Calculated properties

r2SCAN meta-GGA gives tetragonal CuIn4Zr5 (P4/mmm, No. 123) a CIELAB lightness of 74, a redness (a*) of 1, a yellowness (b*) of 2 and a metric chroma C*ab of 2.

r²SCAN+rVV10 gives Ag2HgGeTe2Se2 (Fmm2) a CIELAB lightness of 60, a redness (a*) of 6, a yellowness (b*) of -1 and a metric chroma C*ab of 6.

r²SCAN+rVV10 predicts that Ba4Pt2I (R-3m) has a CIELAB lightness of 48, a redness (a*) of 16, a yellowness (b*) of 4 and a metric chroma C*ab of 17.

r2SCAN meta-GGA gives monoclinic Cu2Ga4Mg (C2/m, No. 12) a CIELAB lightness of 90, a redness (a*) of -1, a yellowness (b*) of 0.00 and a metric chroma C*ab of 1.